Simulation summary

Crystal; Symmetry; Functional; Result
AmSb5O12; R-3m, no. 166; r2SCAN meta-GGA; "nearest neighbours (Sb–O) 1.97 Å; nearest neighbours (Am–O) 2.66 Å"
InAu4Ba2Si3; P-4m2, no. 115; r2SCAN meta-GGA; "nearest neighbours (Au–Si) 2.55 Å; nearest neighbours (Au–In) 2.76 Å; nearest neighbours (Ba–Au) 3.46 Å"
C7H14N4O3; P-1, no. 2; r²SCAN+rVV10; "nearest neighbours (H–O) 0.97 Å; nearest neighbours (H–N) 1.01 Å; nearest neighbours (C–H) 1.08 Å; nearest neighbours (C–O) 1.25 Å; nearest neighbours (C–N) 1.33 Å"
VAg5O4F2; Amm2, no. 38; r2SCAN meta-GGA; "nearest neighbours (V–O) 1.72 Å; nearest neighbours (Ag–O) 2.12 Å; nearest neighbours (Ag–F) 2.38 Å"
ZnNiCoTa; F-43m, no. 216; r2SCAN meta-GGA; "nearest neighbours (Co–Zn) 2.56 Å; nearest neighbours (Ta–Co) 2.56 Å; nearest neighbours (Ta–Ni) 2.56 Å"
PuPa2Li3Se6; C2/m, no. 12; r2SCAN meta-GGA; "nearest neighbours (Li–Se) 2.79 Å; nearest neighbours (Pa–Se) 2.90 Å; nearest neighbours (Pu–Se) 2.95 Å"
Ti3Si; Cmcm; r2SCAN meta-GGA; "nearest neighbours (Ti–Si) 2.71 Å; nearest neighbours (Ti–Ti) 2.72 Å"
V4AlSn; P4/mmm; r2SCAN meta-GGA; "nearest neighbours (V–V) 2.60 Å; nearest neighbours (V–Al) 2.72 Å; nearest neighbours (V–Sn) 2.83 Å"
Ni17Co12; I-43m, no. 217; r2SCAN meta-GGA; "nearest neighbours (Co–Co) 2.22 Å; nearest neighbours (Co–Ni) 2.30 Å; nearest neighbours (Ni–Ni) 2.47 Å"
PaSr2Tl3O6; C2/m, no. 12; r2SCAN meta-GGA; "nearest neighbours (Pa–O) 2.17 Å; nearest neighbours (Sr–O) 2.52 Å; nearest neighbours (Tl–O) 2.76 Å"
NbLiI6; C2/m, no. 12; r²SCAN+rVV10; "nearest neighbours (Nb–I) 2.74 Å; nearest neighbours (Li–I) 2.86 Å"
Sc7Pt2Te2; Imm2; r2SCAN meta-GGA; "nearest neighbours (Sc–Pt) 2.68 Å; nearest neighbours (Sc–Te) 2.93 Å"
Ga2WTa2; P4/mbm, no. 127; r2SCAN meta-GGA; "nearest neighbours (Ga–Ga) 2.42 Å; nearest neighbours (Ta–Ga) 2.57 Å; nearest neighbours (W–Ga) 2.65 Å"
InAuK2I6; R3, no. 146; r²SCAN+rVV10; "nearest neighbours (Au–I) 2.70 Å; nearest neighbours (In–I) 2.84 Å; nearest neighbours (K–I) 3.46 Å"
PtRhTi; P63/mmc, no. 194; r2SCAN meta-GGA; "nearest neighbours (Ti–Rh) 2.50 Å; nearest neighbours (Pt–Pt) 2.71 Å"
Rb3ScP2O8; P-3m1, no. 164; r2SCAN meta-GGA; "nearest neighbours (P–O) 1.52 Å; nearest neighbours (Sc–O) 2.10 Å; nearest neighbours (Rb–O) 2.74 Å"